(111) surface of germanium with every outermost atom terminated by a single hydrogen atom, etch step (*Ge)GeH3 + *Ge-H → *Ge + *Ge + GeH4(g) (GeH4 leaving, with a neighbour's H; once the site has reacted with 2 H2), 1.25 nm² cell
functional: HSE06-D3(BJ)//r²SCAN+rVV10
remark: its k-points omit Γ, so the gap may be too wide
calculated gap of the thin slab with its surface states (before the step): 1.88 eV
highest occupied level of the slab (before the step, relative to vacuum): -4.91 eV
lowest unoccupied level of the slab (before the step, relative to vacuum): -3.03 eV
calculated gap of the thin slab with its surface states (at the transition state): 0.66 eV

otherwise clean Si(001)-2×1 with a top layer of Ge, reaction CH2* → CH* + H* (decomposition of an adsorbed fragment; the group's H moves to a surface Ge atom that is three or more bonds from its site) bridging neighbouring atoms of two dimers in one row (Ge and Ge), 2.36 nm² cell
functional: HSE06-D3(BJ)//r²SCAN+rVV10
remark: a state with two lone dangling bonds may have a lower, spin-polarized form; its k-points omit Γ, so the gap may be too wide; the surface rearranged as it relaxed
calculated gap of the thin slab with its surface states (with the products adsorbed): 0.99 eV

hydroxylated monoclinic-phase ZrO2(-111) at 4.5 bridging OH per nm², reaction O-H* + Zr(OMe)4 → O-Zr(OMe)3* + MeOH (first ligand exchange), 1.33 nm² cell
functional: HSE06-D3(BJ)//r²SCAN+rVV10
calculated gap of the thin slab with its surface states (before the step): 5.54 eV
highest occupied level of the slab (before the step, relative to vacuum): -7.23 eV
lowest unoccupied level of the slab (before the step, relative to vacuum): -1.68 eV
calculated gap of the thin slab with its surface states (at the transition state): 5.53 eV
calculated gap of the thin slab with its surface states (after the step, with any gaseous product gone): 5.54 eV
highest occupied level of the slab (after the step, with any gaseous product gone, relative to vacuum): -6.83 eV

low-cristobalite SiO2(101) carrying 4.9 single (Q³) SiOH groups per 100 Å², reaction O-Al(iBu)2* + H2O → O-Al(iBu)(OH)* + isobutane (co-reactant's ligand exchange; following O-H* + Al(iBu)3 → O-Al(iBu)2* + isobutane; the grafted Al is bonded to one O and one OH of the surface), 1.63 nm² cell
functional: r²SCAN+rVV10
calculated gap of the thin slab with its surface states (before the step): 4.27 eV
calculated gap of the thin slab with its surface states (at the transition state): 5.05 eV
calculated gap of the thin slab with its surface states (after the step, with any gaseous product gone): 5.52 eV

Si(111):H, reaction GeH3SiH3(g) + H* → SiH3* + GeH4(g) (exchange with a surface group; the molecule's Si atom gives one of its own H atoms to the leaving group, and takes the surface's) at a surface Si atom, 1.15 nm² cell
functional: r²SCAN+rVV10
remark: its k-points omit Γ, so the gap may be too wide
calculated gap of the thin slab with its surface states (before the step): 1.26 eV
calculated gap of the thin slab with its surface states (at the transition state): 1.26 eV
calculated gap of the thin slab with its surface states (after the step, with any gaseous product gone): 1.26 eV

4H-SiC(0001), with one H on each top Si atom, reaction Si-H* + SiH3(NiPr2) → Si-SiH3* + HNiPr2 (ligand exchange on a hydrogen-ended surface), 0.98 nm² cell
functional: r²SCAN+rVV10
remark: on the hexagonally stacked one of this polytype's two terraces
calculated gap of the thin slab with its surface states (before the step): 2.84 eV
calculated gap of the thin slab with its surface states (after the step, with any gaseous product gone): 2.83 eV

(10-10) face of GaN with no preadsorbed species, etch step (*N)2(*NH)GaF → the surface without it + GaF(g) (GaF leaving; once the site has reacted with 1 HF), 0.99 nm² cell
functional: HSE06-D3(BJ)//r²SCAN+rVV10
remark: it's only for a move to another site; the saddle may be that of another motion
calculated gap of the thin slab with its surface states (at the transition state): 2.52 eV

fluorinated wurtzite ZnO(0001) with 5.6 bridging F per nm², etch step *ZnF + *O + HF(g) + H2O(g) → *ZnF-F + *O-H + H2O(g), where F is shared with Zn and Zn (HF splitting its H-F bond over ZnF and O, with H2O as the proton's relay), at a site with one O that starts bonded to Zn at 1.94, Zn at 2.01, Zn at 2.04 and Zn at 2.05 Å, 1.08 nm² cell
functional: HSE06-D3(BJ)//r²SCAN+rVV10
remark: the polar slab has an unscreened field; the saddle covers only a later part of the step
calculated gap of the thin slab with its surface states (at the transition state): 2.96 eV